Calculated properties

α-PbO2-type SnO2 (Pbcn), (001) surface, 10.6 Å film by PBE -> mean nearest-neighbor separation 2.046 Å, vertical distance between the film's topmost and bottommost nuclei 9.888 Å, minimum atomic pair distance r_min 1.996 Å
IrSi2Ti (P21/m, monoclinic) by PBEsol -> formation enthalpy -0.69 eV/atom
Co3Se4 (C2/m, monoclinic), (001)-oriented surface, 5.3 Å thick layer by PBEsol -> work function φ 5.00 eV
N2SiZn (R3m, rhombohedral), (11-20)-oriented surface, 6.1 Å thick layer by PBE -> electron affinity 4.24 eV
rucklidgeite (PbBi2Te4) (R-3m), sheet, 1 layer by rev-vdW-DF2 -> ionization energy 5.58 eV
Mg3Se2Te (P-3m1, trigonal), neutral Cu interstitial defect (Cu_{i}), 54-atom supercell, referenced to the pure elements by WC (remark: doubtful: it includes the strain energy of another functional's geometry) -> formation energy 1.05 eV
beta-BiI, S replacing I (SI) (site 2 of 2), 1 out of 12 by LDA (remark: doubtful: it includes the strain energy of another functional's geometry) -> substitution energy 1.04 eV
As2Se3 (P21/c, monoclinic), two-dimensional crystal, 2 monolayers by PBE+D3 -> cleavage energy 0.37 J m-2